Simulation summary

Task: estimate the isotropic Eliashberg theory in PBEsol result for Sc3ZrIn2N2 (P3m1).
Answer: superconducting temperature by isotropic Eliashberg theory 0.0 K

Q: What does isotropic Eliashberg theory in PBEsol give for Nb5Bi2 (I4/mmm)?
A: The superconducting temperature by isotropic Eliashberg theory is 2.1 K.